When Cl-substituted AlN(0001) (1.0 NH$_2$ replaced per nm², top Al initially 75% NH$_2$-capped and 25% NH$_3$-capped) (surface area of 1.00 nm² per cell) is calculated with r²SCAN+rVV10 (remark: the polar slab has an unscreened field), the highest occupied level of the slab's upper half (relative to vacuum) is -5.47 eV and the lowest unoccupied level of the slab's upper half (relative to vacuum) is -1.11 eV.

We ran r²SCAN+rVV10 on β-Si$_3$N$_4$(0001) (6.0 NH$_2$/nm², 6.0 NH/nm²) after Br substitution of 0.7 NH$_2$/nm² (surface area of 1.50 nm² per cell) and found that its highest occupied level of the slab's upper half (relative to vacuum) is -4.71 eV and its lowest unoccupied level of the slab's upper half (relative to vacuum) is -0.62 eV.

We ran HSE06//r²SCAN+rVV10 on a rearranged, initially bare m-HfO$_2$(001) slab with O replaced at an areal density of 11.4 nm⁻² by 2 F per O (surface area of 1.05 nm² per cell) (remark: a rebuilt layer, which a real surface needn't reach) and found that its highest occupied level of the slab's upper half (relative to vacuum) is -8.72 eV and its lowest unoccupied level of the slab's upper half (relative to vacuum) is -2.42 eV.